Computed values

- Hf₂CSn MAX phase, substitutional Pb on the Sn site (Pb_Sn), 12.5% Pb doping: RPBE (remark: doubtful) N(E) within ~0.4 eV of EF 0.360 states/eV per atom
- BAlAsSb (R3m), (112̄0) surface plane, film 3.9 angstroms in thickness: GGA-PBEsol calculated Eg (direct) 1.311 eV
- MgZr (R3̄m), (112̄0) surface plane, film 7.6 angstroms in thickness: r²SCAN N(E) within ~0.2 eV of EF 1.018 states/eV per atom
- Cu₁₅Al₄ (P4/mmm), substitutional Zn on the Al site (Zn_Al) (site 2 of 2), 25% Zn doping: r²SCAN N(E) within ~0.4 eV of EF 0.287 states/eV per atom
- rock-salt zirconium(IV) carbide, neutral missing Zr atom (v_Zr), in the carbon-rich limit, using a cell of 32 atoms: GGA-PBEsol defect formation enthalpy ΔHf 7.55 eV
- TiMo₆ (C2/m), (100) surface plane, film 8.9 angstroms in thickness: r²SCAN surface energy 3.17 J m-2
- Li₂NbVF₆ (R3): PET-OMat-S (machine-learned potential) volume per atom 12.3 Å3/atom
- ScInAl₂O₆ (R3), neutral missing In atom (v_In), vs. pure elements, 40 atoms/cell: GGA-PBEsol defect formation enthalpy ΔHf 8.08 eV